α-cristobalite SiO2(101) with 4.9 single silanols per nm², reaction O-WF3(OH)2* + H2O → O-WF2(OH)3* + HF (co-reactant's ligand exchange; following O-H* + WF6 → O-WF5* + HF and then O-WF5* + H2O → O-WF4(OH)* + HF and then O-WF4(OH)* + H2O → O-WF3(OH)2* + HF; the grafted W is bonded to one O of the surface), 1.63 nm² cell by transition-state theory on rev-vdW-DF2//r2SCAN+rVV10 (remark: r2SCAN+rVV10 missed its lab check on barriers; a higher saddle may lie on the way; the products lie above the transition state) => log10 of the rate constant of crossing the barrier in s⁻¹ (from the adsorbed state, 300 °C) 3.3, log10 of the rate constant of crossing the barrier in s⁻¹ (from the adsorbed state, 400 °C) 4.5
NH2/NH-terminated a-Si3N4 (4.3 NH2 nm⁻², 4.3 NH nm⁻²), etch step (*N)3SiF + HF(g) + H2O(g) → (*N)2SiF2 + *NH + H2O(g) (HF breaking the Si-N back bond, with H2O as the proton's relay), at the silicon atom that originally has one 1.61 Å Si-F bond and 1.74, 1.74 and 1.75 Å Si-N bonds, losing the 1.74 Å bond, 1.16 nm² per cell by transition-state theory on HSE06-D3(BJ)//r2SCAN+rVV10 with a ωB97M-V cluster correction (remark: r2SCAN+rVV10 missed its lab check on barriers; a higher saddle may lie on the way; a lower path may exist; its edge-sharing tetrahedra may be unusually reactive; one patch of a glass that a learned potential made; one site of one small amorphous model; the surface is metastable, as it has a lower form) => log10 of the rate constant of crossing the barrier in s⁻¹ (from the adsorbed state, 25 °C) -24.7, log10 of the rate constant of crossing the barrier in s⁻¹ (from the adsorbed state, 250 °C) -8.2, log10 of the rate constant of crossing the barrier in s⁻¹ (from the adsorbed state, 600 °C) 0.6
Br/Ge(100)-(2×1) with Br-Ge-Ge-Br dimers, etch step (*Ge)2GeBr2 → the surface without it + GeBr2(g) (GeBr2 leaving; once the site has reacted with 1 Br2), 1.28 nm² slab model by transition-state theory on RPBE//r2SCAN+rVV10 (remark: r2SCAN+rVV10 missed its lab check on barriers; a lower path may exist; includes the strain of a crowded layer; one ligand starts as a bridge to another atom; other bonds change too) => log10 of the rate constant of crossing the barrier in s⁻¹ (25 °C) 5.7, log10 of the rate constant of crossing the barrier in s⁻¹ (250 °C) 8.8, log10 of the rate constant of crossing the barrier in s⁻¹ (600 °C) 10.4
hydroxylated rutile-phase SnO2(110) bearing 4.7 terminal and 4.7 bridging OH groups per nm², reaction O-H* + GaCl3 → O-GaCl2* + HCl (first ligand exchange), lateral cell area of 1.29 nm² by transition-state theory on rev-vdW-DF2//r2SCAN+rVV10 (remark: r2SCAN+rVV10 missed its lab check on barriers; a lower path may exist; other bonds change too; sensitive to the slab's thickness; the products lie above the transition state) => log10 of the rate constant of crossing the barrier in s⁻¹ (from the adsorbed state, 100 °C) -1.1, log10 of the rate constant of crossing the barrier in s⁻¹ (from the adsorbed state, 200 °C) 1.9, log10 of the rate constant of crossing the barrier in s⁻¹ (from the adsorbed state, 300 °C) 3.9, log10 of the rate constant of crossing the barrier in s⁻¹ (from the adsorbed state, 400 °C) 5.2
hydroxylated (0001) surface of hexagonal La2O3 with 10.0 OH groups per nm², reaction O-H* + O-Zr(C5H5)(NMe2)2* → (O)2Zr(C5H5)(NMe2)* + HNMe2 (later ligand exchange; following O-H* + ZrCp(NMe2)3 → O-Zr(C5H5)(NMe2)2* + HNMe2; the grafted Zr is bonded to one O and one OH of the surface), lateral cell area of 1.20 nm² by transition-state theory on rev-vdW-DF2//r2SCAN+rVV10 (remark: r2SCAN+rVV10 missed its lab check on barriers; may be largely strain; other bonds change too; the products lie above the transition state) => log10 of the rate constant of crossing the barrier in s⁻¹ (from the start of the path, 100 °C) 11.5, log10 of the rate constant of crossing the barrier in s⁻¹ (from the start of the path, 200 °C) 11.8, log10 of the rate constant of crossing the barrier in s⁻¹ (from the start of the path, 300 °C) 12.0, log10 of the rate constant of crossing the barrier in s⁻¹ (from the start of the path, 400 °C) 12.2
clean Si(001)-2x1, reaction Ge2H6(g) → Ge2H5* + H* (dissociative adsorption) at neighbouring atoms of two dimers in one row (bare Ge and bare Ge), lateral cell area of 2.36 nm² by transition-state theory on r2SCAN+rVV10 (remark: this method missed its lab check on barriers) => log10 of the rate constant of crossing the barrier in s⁻¹ (from the adsorbed state, 400 °C) 9.1, log10 of the rate constant of crossing the barrier in s⁻¹ (from the adsorbed state, 600 °C) 9.6
hydrogen-terminated InN(000-1) surface, reaction Ga(C2H5)3(g) + H* → Ga(C2H5)2* + C2H6(g) (exchange with a surface group; the molecule's C atom bonds to the surface group's H atom, and the rest of the molecule stays on the surface) at a surface N atom, θ_H = 0.75 ML, cell area 1.30 nm² by transition-state theory on ωB97M-V//r2SCAN+rVV10 (remark: not checked against measurements) => log10 of the rate constant of crossing the barrier in s⁻¹ (from the adsorbed state, 400 °C) 1.4, log10 of the rate constant of crossing the barrier in s⁻¹ (from the adsorbed state, 550 °C) 3.6, log10 of the rate constant of crossing the barrier in s⁻¹ (from the adsorbed state, 700 °C) 5.1
clean InAs(001)-β2(2×4), reaction PH2C(CH3)3(g) → PHC(CH3)3* + H* (dissociative adsorption) at the two atoms of one dimer (bare As and bare As), top dimer, 2.96 nm² surface cell by transition-state theory on HSE06-D3(BJ)//r2SCAN+rVV10 (remark: r2SCAN+rVV10 missed its lab check on barriers; the adsorbed state is at another site) => log10 of the rate constant of crossing the barrier in s⁻¹ (from the adsorbed state, 400 °C) -0.3, log10 of the rate constant of crossing the barrier in s⁻¹ (from the adsorbed state, 550 °C) 2.2, log10 of the rate constant of crossing the barrier in s⁻¹ (from the adsorbed state, 700 °C) 3.9
otherwise hydrogen-terminated Si(110) surface, reaction Si2H6(g) → SiH3* + SiH3* (dissociative adsorption) at two top atoms that face each other across a trough (bare Si and bare Si), lateral cell area of 1.25 nm² by transition-state theory on rev-vdW-DF2//r2SCAN+rVV10 (remark: r2SCAN+rVV10 missed its lab check on barriers; a barrierless path may exist) => log10 of the rate constant of crossing the barrier in s⁻¹ (from the adsorbed state, 800 °C) 9.9
hydroxylated bixbyite In2O3(111) (3.4 bridging OH nm⁻²), reaction O-H* + AlCl3 → O-AlCl2* + HCl (first ligand exchange), lateral cell area of 1.78 nm² by transition-state theory on r2SCAN+rVV10 (remark: this method missed its lab check on barriers; the products lie above the transition state; the saddle may be that of another motion) => log10 of the rate constant of crossing the barrier in s⁻¹ (from the adsorbed state, 100 °C) -1.9, log10 of the rate constant of crossing the barrier in s⁻¹ (from the adsorbed state, 200 °C) 1.2, log10 of the rate constant of crossing the barrier in s⁻¹ (from the adsorbed state, 300 °C) 3.3, log10 of the rate constant of crossing the barrier in s⁻¹ (from the adsorbed state, 400 °C) 4.8
bare (-111) surface of monoclinic HfO2, ligand transfer O* + Hacnac → O-H* + acnac* (acnac = 4-iminopent-2-en-2-olate), which hands acnac to a top Hf atom (originally bonded to 6 O), A = 1.31 nm² per surface cell by transition-state theory on rev-vdW-DF2//r2SCAN+rVV10 (remark: not checked against measurements; the barrier may be largely the molecule's release from another site) => log10 of the rate constant of crossing the barrier in s⁻¹ (from the adsorbed state, 150 °C) 9.3, log10 of the rate constant of crossing the barrier in s⁻¹ (from the adsorbed state, 250 °C) 10.0, log10 of the rate constant of crossing the barrier in s⁻¹ (from the adsorbed state, 350 °C) 10.4
GaN(0001) with OH (θ = 0.75) and H2O (θ = 0.25) coadsorbed on separate surface Ga atoms, etch step *Ga + *OH + HCl(g) + H2O(g) → *Ga-Cl + H2O(g) + H2O(g) (HCl turning OH into H2O, with H2O as the proton's relay), A = 1.05 nm² per surface cell by transition-state theory on RPBE//r2SCAN+rVV10 (remark: not checked against measurements; a barrierless path may exist; the polar slab has an unscreened field; the products lie above the transition state; the saddle may be that of another motion; the surface is metastable, as it has a lower form) => log10 of the rate constant of crossing the barrier in s⁻¹ (from an intermediate, 25 °C) 3.3, log10 of the rate constant of crossing the barrier in s⁻¹ (from an intermediate, 250 °C) 7.6, log10 of the rate constant of crossing the barrier in s⁻¹ (from an intermediate, 600 °C) 9.9
adsorbate-free GaN(10-10) with one Sc incorporated in the top layer at the closest like site not bonded to the reaction center, reaction Ga(CH3)3(g) → Ga(CH3)2* + CH3* (dissociative adsorption; Ga(CH3)2 goes to the N atom and CH3 to the Ga atom) at two bonded surface atoms (bare Ga and bare N), lateral cell area of 1.32 nm² by transition-state theory on HSE06-D3(BJ)//r2SCAN+rVV10 (remark: r2SCAN+rVV10 missed its lab check on barriers) => log10 of the rate constant of crossing the barrier in s⁻¹ (from the adsorbed state, 700 °C) 12.0, log10 of the rate constant of crossing the barrier in s⁻¹ (from the adsorbed state, 900 °C) 12.1, log10 of the rate constant of crossing the barrier in s⁻¹ (from the adsorbed state, 1100 °C) 12.1
bare AlN(10-10) surface, reaction N2H4(g) → NH2* + NH2* (dissociative adsorption; NH2 goes to the Al atom and NH2 to the N atom) at two bonded surface atoms (bare Al and bare N), lateral cell area of 1.23 nm² by transition-state theory on rev-vdW-DF2//r2SCAN+rVV10 (remark: r2SCAN+rVV10 missed its lab check on barriers; a lower path may exist; a spin crossing wasn't calculated; one fragment hasn't reached its own site) => log10 of the rate constant of crossing the barrier in s⁻¹ (from the adsorbed state, 1100 °C) 11.0, log10 of the rate constant of crossing the barrier in s⁻¹ (from the adsorbed state, 1350 °C) 11.7, log10 of the rate constant of crossing the barrier in s⁻¹ (from the adsorbed state, 1600 °C) 12.2
otherwise clean AlAs(110) surface, reaction CH3* + H* → CH4(g) (recombinative desorption) at two top atoms that face each other across a trough (Al-CH3 and As-H), lateral cell size 1.36 nm² by transition-state theory on rev-vdW-DF2//r2SCAN+rVV10 (remark: r2SCAN+rVV10 missed its lab check on barriers) => log10 of the rate constant of crossing the barrier in s⁻¹ (400 °C) 4.6, log10 of the rate constant of crossing the barrier in s⁻¹ (550 °C) 5.9, log10 of the rate constant of crossing the barrier in s⁻¹ (700 °C) 6.8
(10-14) MgCl2 surface, ligand transfer Cl* + Hacnac → acnac* + HCl (acnac = 4-iminopent-2-en-2-olate), which hands acnac to a top Mg atom (originally bonded to 5 Cl), A = 1.56 nm² per surface cell by transition-state theory on ωB97M-V//r2SCAN+rVV10 (remark: r2SCAN+rVV10 missed its lab check on barriers; the products lie above the transition state) => log10 of the rate constant of crossing the barrier in s⁻¹ (from the adsorbed state, 150 °C) -6.4, log10 of the rate constant of crossing the barrier in s⁻¹ (from the adsorbed state, 250 °C) -2.6, log10 of the rate constant of crossing the barrier in s⁻¹ (from the adsorbed state, 350 °C) 0.0
bare TiN film surface, (100) orientation, reaction AlCl3 → AlCl2* + Cl* (dissociative adsorption), lateral cell area of 1.16 nm² by transition-state theory on RPBE//r2SCAN+rVV10 (remark: r2SCAN+rVV10 missed its lab check on barriers; its electronic state is in doubt) => log10 of the rate constant of crossing the barrier in s⁻¹ (from the adsorbed state, 100 °C) -4.4, log10 of the rate constant of crossing the barrier in s⁻¹ (from the adsorbed state, 200 °C) -0.8, log10 of the rate constant of crossing the barrier in s⁻¹ (from the adsorbed state, 300 °C) 1.5, log10 of the rate constant of crossing the barrier in s⁻¹ (from the adsorbed state, 400 °C) 3.2
hydroxylated wurtzite ZnO(10-10) with 3.0 terminal OH, 3.0 bridging OH and 3.0 H2O per nm², reaction O-H* + Si2Cl6 → O-Si(SiCl3)Cl2* + HCl (first ligand exchange; SiCl3 = trichlorosilyl), lateral cell area of 1.34 nm² by transition-state theory on ωB97M-V//r2SCAN+rVV10 (remark: r2SCAN+rVV10 missed its lab check on barriers; a barrierless path may exist; a lower path may exist; a more strongly bound state lies off this path) => log10 of the rate constant of crossing the barrier in s⁻¹ (from the adsorbed state, 100 °C) 8.1, log10 of the rate constant of crossing the barrier in s⁻¹ (from the adsorbed state, 200 °C) 9.1, log10 of the rate constant of crossing the barrier in s⁻¹ (from the adsorbed state, 300 °C) 9.7, log10 of the rate constant of crossing the barrier in s⁻¹ (from the adsorbed state, 400 °C) 10.2
Al(111) surface, no adsorbates or surface termination groups, reaction Me* → CH2* + H* (ligand's decomposition on a metal; following CH4 → Me* + H), lateral cell area of 1.10 nm² by transition-state theory on RPBE//r2SCAN+rVV10 => log10 of the rate constant of crossing the barrier in s⁻¹ (100 °C) -12.1, log10 of the rate constant of crossing the barrier in s⁻¹ (200 °C) -7.0, log10 of the rate constant of crossing the barrier in s⁻¹ (300 °C) -3.6, log10 of the rate constant of crossing the barrier in s⁻¹ (400 °C) -1.3
H-covered Si0.25Ge0.75(001)-2×1, strained to the lattice of Si (−3.0%), reaction H* + H* → H2(g) (recombinative desorption) at neighbouring atoms of two dimers in one row (Si-H and Si-H), lateral cell size 2.36 nm² by transition-state theory on r2SCAN+rVV10 (remark: this method missed its lab check on barriers; one random arrangement of the alloy) => log10 of the rate constant of crossing the barrier in s⁻¹ (300 °C) -6.2, log10 of the rate constant of crossing the barrier in s⁻¹ (400 °C) -3.1, log10 of the rate constant of crossing the barrier in s⁻¹ (500 °C) -0.8
chlorinated α-Al2O3(0001), with 5.1 terminal Cl and 5.1 bridging OH per nm², reaction O-H* + TiCl4 → O-TiCl3* + HCl (first ligand exchange), 1.37 nm² cell by transition-state theory on r2SCAN+rVV10 (remark: this method missed its lab check on barriers) => log10 of the rate constant of crossing the barrier in s⁻¹ (from the adsorbed state, 300 °C) -3.7, log10 of the rate constant of crossing the barrier in s⁻¹ (from the adsorbed state, 400 °C) -1.2
(010) surface of fluorinated β-Ga2O3, 11.6 F atoms/nm², ligand transfer F* + CH3OH → OCH3* + HF, which hands OCH3 to a top Ga atom (originally bonded to 3 F and 2 O), A = 1.37 nm² per surface cell by transition-state theory on rev-vdW-DF2//r2SCAN+rVV10 (remark: r2SCAN+rVV10 missed its lab check on barriers; the products lie above the transition state; the surface is metastable, as it has a lower form) => log10 of the rate constant of crossing the barrier in s⁻¹ (from the adsorbed state, 150 °C) 0.8, log10 of the rate constant of crossing the barrier in s⁻¹ (from the adsorbed state, 250 °C) 3.3, log10 of the rate constant of crossing the barrier in s⁻¹ (from the adsorbed state, 350 °C) 4.9